DFT results

r²SCAN+rVV10 run on monoclinic C₁₀H₂₀ClNO₃ (No. 9) finished: V/N = 8.0 Å^3/atom
r²SCAN+rVV10 run on orthorhombic ordered ZnBr₁.₅Cl₀.₅ (No. 25) finished: V/N = 26.9 Å^3/atom
r²SCAN+U run on monoclinic Ca₂CoTiO₆ (No. 14) finished: V/N = 10.6 Å^3/atom
r²SCAN+U run on monoclinic Ca₂CoNbO₆ (No. 14) finished: V/N = 11.0 Å^3/atom